Computed values

compound & space group & functional & remark & ΔE_mix vs. C2/m Cs4IrO4 and C2/m Cs4IrS4 [meV per atom] \\
\hline
Cs4IrSO3 & Cm & LDA & doubtful: it includes the strain energy of another functional's geometry & 26.15 \\